Crystal & Symmetry & Case & Theory & Result & lab value \\
\hline
InRbC2O6 & R-3, No. 148 & - & mBEEF & heat of formation -1.8 eV atom⁻¹ & - \\
BaNi3Ag2 & P6/mmm & - & TM & cell volume per atom 17 Å3/atom & - \\
Si2CSn & Fmm2, No. 42 & (010)-plane biaxial strain: -3% & hybrid DFT (HSE06) & cell volume per atom 18 Å3/atom & - \\
anatase-type tin(IV) oxide & I41/amd, No. 141 & - & hybrid DFT (HSE06) & computed Eg 3.3 eV & SnO2 (tetragonal): band gap 3.6 eV (bulk value) \\